Calculated properties

| Compound | Space group | System | Theory | Theoretical largest energy gap near the Fermi level [eV] | Theoretical E_gap (HOMO-LUMO) [eV] |
|---|---|---|---|---|---|
| orthorhombic Si6C5Ge | C222, No. 21 | neutral C interstitial, simulation box of 72 atoms | HSE06 hybrid DFT | 0.351 | 0.351 |
| monoclinic RbAg2PS2Se2 | C2, No. 5 | Hg on the Ag site, 1 of 8 replaced | DFT (PBEsol) | 0.469 | 0.000 |